With DFT-r2SCAN, we obtain for the Ta(Hf)-Si(Hf) complex in o-HfO2 (space group #29) (remark: some electrons of Si_Hf–Ta_Hf(-4) may be the host's own; the host may rearrange around Si_Hf–Ta_Hf(-4)) a metastable (−4/−3) charge transition level above the VBM of 4.56 eV and a metastable (−5/−4) charge transition level above the VBM of 4.82 eV.